First-principles data

Crystal; Case; Functional; Remark; C_Q(¹⁷O) [MHz]
Ga-Zn-O in the amorphous phase (Ga:Zn at. ratio 1:5); O atom (bonded to 1 Ga and 3 Zn at 1.89 to 2.10 Å), defect-free, quenched sample 7; LAK on r2SCAN geometries; "such values missed their lab check; a learned potential made the glass"; -1.58